Calculated properties

crystal & space group & system & theory & remark & result \\
\hline
pristine RuAl(110) & - & ordered monolayer of the carboxylic acid C13H26O2 (R-COOH → RCOO* + ½ H2, R = dodecyl) & optB88-vdW on rev-vdW-DF2 geometries & this kind of calculation missed its lab check; r2SCAN+rVV10's magnetism here may be an artefact & surface density that minimises the energy per adsorbed molecule (3.19, 3.99 and 5.32 compared) 5.32 molecules/nm² \\
an intermediate of the gas-phase ligand exchange AlH(CH3)2 + Al(N(CH3)2)3 → AlH(N(CH3)2)(CH3) + Al(N(CH3)2)2(CH3) & - & singlet, with both the old and the new bonds & ωB97X-D3(BJ) & - & entropy relative to the separated reactants at 298 K and 1 bar -199.8 J/(mol K); bond length d_Al–Al of the additional intermolecular bond between the reactants 2.66 Å; Al-Al Mayer index, additional bond between the reaction partners 0.17; sum of Hirshfeld charges on the atoms of the first reactant -0.02 e \\
CuAu-I ordered InGaAs2 & P-4m2 & Be dopant on a Ga site complexed with a S dopant on an As site, In and Ga in alternate (001) planes (the real alloy is mostly random), charge 0, atom: Be with 1 S at 2.31 Å and 3 As at 2.31 to 2.32 Å, part of the defect & HSE06 ΔSCF on r2SCAN geometries & such values missed their lab check, which had only other elements; one k-point can split like atoms by about 0.3 eV & ΔE_B(Be 1s) relative to Be_Ga (q = -1) 0.79 eV \\
amorphous In-Ga-Zn oxide (In:Ga:Zn = 10:1:1) & - & O atom (bonded to 2 In and 1 Ga; 3.34 Å from the defect) at an O vacancy (charge +2; the missing O was bonded to 2 In and 1 Zn; nearest metals In at 2.4 Å, Zn at 2.5 Å, In at 2.6 Å, In at 3.3 Å and In at 3.6 Å) & HSE06 on r2SCAN geometries & such values missed their lab check; a learned potential made the glass; the structure isn't a minimum in HSE06; includes a lasting rearrangement of the glass & C_Q (e²qQ/h) of ¹⁷O 5.01 MHz \\
cubic BAs & F-43m & Pd dopant on a B site, with the pure elements as reservoirs & HSE06 & a hybrid suits this metal reservoir poorly; not checked against measurements & formation energy (E_F = E_g/2) 2.76 eV; stable charge state q at midgap E_F 0.00 e; defect formation energy of the +1 charge state for E_F at the valence band edge 2.21 eV; defect formation energy of the 0 charge state for E_F at the valence band edge 2.76 eV; defect formation energy of the -1 charge state for E_F at the valence band edge 3.91 eV \\
AlN (wurtzite), Mg content 25% and Ge content 25% of cation sites & - & stress-free, one quasi-random Al24Mg12Ge12N48 cell & HSE06 on r2SCAN+rVV10 geometries & this method missed its lab check & calculated band gap (counting any defect levels) 3.09 eV \\
luzonite Ga3AlAs4 & - & Sb dopant on a Ga site, an ordered alloy & HSE06 & - & zero-phonon line energy E_ZPL for capture of an electron by the defect with charge +2 0.85 eV; d_FC (electron capture, initial charge state +2) 0.20 eV; average phonon energy for electron capture in charge state +2 28 meV; lower bound on the Huang–Rhys factor S for electron capture in charge state +2 7.1; classical barrier for electron capture by multiphonon emission at a center of charge +2 0.55 eV; photoluminescence peak energy for radiative recombination of a conduction-band electron with the defect in charge state +2 0.65 eV \\
Si0.25Ge0.75(001)-2×1 (clean) & - & band of the Si-H stretch of SiH bonded to two Ge and Si (one mode per cell) at the reacting site after the step SiH3CH3(g) → SiH2CH3* + H* (at the two atoms of one dimer (bare Si and bare Si)), 2.5 nm² cell & r2SCAN+rVV10 & the product may have lower forms & harmonic vibrational wavenumber ν̃ 2149 1/cm; anharmonic wavenumber estimated from a Morse potential 2069 1/cm; harmonic frequency with H replaced by D 1546 1/cm \\
C & Fd-3m & As on C's site next to Mg on C's site, charge 0, spin 1/2, about C3v symmetry, nucleus: C with 4 C at 1.53 to 1.54 Å, 6.1 Å from the atom with the most spin, mean of 3 alike & PBEsol on HSE06 geometries & - & ¹³C isotropic hyperfine parameter a_iso 7.91 MHz; ¹³C anisotropic hyperfine parameter b (A∥ = a + 2b) 0.78 MHz; ∫(ρ↑ − ρ↓) dV over the atom's Voronoi cell 0.006 electrons \\
HfSe2 & P-3m1 & brittle cleavage parallel to the (10-10) crystallographic plane, 1T polytype, cut between atomic planes 1.08 Å apart, with Se outermost on both sides & optB88-vdW on rescaled r2SCAN+rVV10 geometries & not checked against measurements & relaxed W_sep (1×1 cell, total for the two surfaces) 1.371 J m-2; unrelaxed work of separation (both surfaces combined) 1.90 J m-2; maximum cohesive stress σ_max for rigid separation, estimated at the r2SCAN+rVV10 peak position 12.4 GPa \\
hexagonal BN & - & Si dopant on a B site complexed with a vacant N site, at the measured lattice, charge -1, spin 1/2, about C2 symmetry, nucleus: Si with 2 N at 1.85 to 1.86 Å and 2 B at 1.96 to 1.97 Å, part of the defect and with the most spin & r2SCAN on HSE06 geometries & - & ∫(ρ↑ − ρ↓) dV over the atom's Voronoi cell 0.374 electrons \\
a-InZnO (In:Zn = 1:5) & - & O atom (bonded to 4 Zn; 2.72 Å from the defect) at an O vacancy holding two H (charge 0; as two H on metals; the missing O was bonded to 4 Zn; nearest metals Zn at 1.7 Å, Zn at 2.0 Å, Zn at 2.1 Å, Zn at 2.6 Å and In at 3.1 Å) & r2SCAN & such values missed their lab check; a learned potential made the glass & C_Q (e²qQ/h) of ¹⁷O -2.13 MHz; electric field gradient asymmetry parameter 0.70 \\
Mn replacing Si at the N-terminated wurtzite AlN(000-1)/C54 TiSi2(001) coincidence interface & - & substituting on the most open Si site, one solute atom per 0.79 nm², matched at 4:9 surface cells, rotated by 0.1°, AlN strained by 2.5% and 1.9%, with a the shortest axis and c the longest & r2SCAN & not checked against measurements; an idealized interface, with no sites tried inside the AlN & impurity segregation energy with respect to a substitutional lattice site in bulk TiSi2 (negative if bound) -1.04 eV \\
a-GaZnO (Ga:Zn = 1:2) & - & O atom (bonded to 2 Ga and 2 Zn at 1.84 to 2.11 Å), defect-free, quenched sample 5 & r2SCAN with semicore states & such values missed their lab check; a learned potential made the glass & C_Q (e²qQ/h) of ¹⁷O 2.01 MHz \\
surface reaction CH3CNCH(CH2)CH2_ads → CH2CH(CH2)N_ads + CH3C_ads on NiAl(100), Al termination & - & - & r2SCAN+rVV10//rev-vdW-DF2 & not checked against measurements & reaction energy with each species adsorbed separately -0.71 eV \\
H⁺ release from aqueous [Au(C2H7NO)(H2O)]⁺ to form dissolved [Au(C2H7NO)(OH)] & - & ligand, in any protonation state: ethanolamine & ωB97M-V/SMD//B3LYP-D4 with 12 explicit outer waters plus a DLPNO-CCSD(T) correction found without them & the same calculation in ωB97M-V/SMD missed its lab check; the method's mean absolute error on like measurements is 1.9 log units & −log₁₀ K_a (T = 25 °C) 4.0 \\